First-principles data

formula; functional; oxygen K-edge XANES linear dichroic signal [Mb]; redshift of the first oxygen K-edge peak from the conduction band onset by the Bethe-Salpeter equation [eV]
orthorhombic potassium metaniobate; BSE on r²SCAN; 1.58; 0.7